crystal & symmetry & case & method & result \\
\hline
Hf$_{8}$Ni$_{9}$Sn$_{8}$ & P$\bar{4}$m2 & - & DFT-r2SCAN & ρ$_{calc}$ 10.64 g cm⁻³; E$_{compound}$ − E$_{competing}$ phases 19 meV atom⁻¹; cohesive energy 5.39 eV per atom; N(E$_{F}$) 0.15 per eV per atom \\
Cs$_{2}$Ge$_{2}$Pt$_{3}$Si$_{2}$ & I222 & - & r2SCAN+rVV10 & ρ$_{calc}$ 7.42 g cm⁻³; E$_{compound}$ − E$_{competing}$ phases 137 meV atom⁻¹; cohesive energy 4.60 eV per atom; N(E$_{F}$) 0.14 per eV per atom \\
SnAs2O7 & C2/c & - & r2SCAN+rVV10 & ρ$_{calc}$ 4.36 g cm⁻³; E$_{compound}$ − E$_{competing}$ phases 23 meV atom⁻¹; cohesive energy 4.43 eV per atom \\
OPb$_{2}$Se & Pnma & - & DFT-r2SCAN & ρ$_{calc}$ 8.46 g cm⁻³; E$_{compound}$ − E$_{competing}$ phases 11 meV atom⁻¹; cohesive energy 3.69 eV per atom \\
Ir$_{2}$ZnZr & Fm$\bar{3}$m & - & DFT-r2SCAN & ρ$_{calc}$ 14.36 g cm⁻³; E$_{compound}$ − E$_{competing}$ phases -3 meV atom⁻¹; cohesive energy 6.09 eV per atom; N(E$_{F}$) 0.08 per eV per atom \\
CaPd3 & Pnma & no spin & DFT-r2SCAN & ρ$_{calc}$ 8.23 g cm⁻³; cohesive energy 4.05 eV per atom; N(E$_{F}$) 0.42 per eV per atom \\
BeNd$_{2}$O$_{6}$Ti & R$\bar{3}$ & - & DFT-r2SCAN & ρ$_{calc}$ 6.84 g cm⁻³; E$_{compound}$ − E$_{competing}$ phases 130 meV atom⁻¹ \\
Cd$_{2}$F$_{2}$O & P$\bar{3}$m1 & - & r2SCAN+rVV10 & ρ$_{calc}$ 7.16 g cm⁻³; E$_{compound}$ − E$_{competing}$ phases 63 meV atom⁻¹; cohesive energy 3.44 eV per atom \\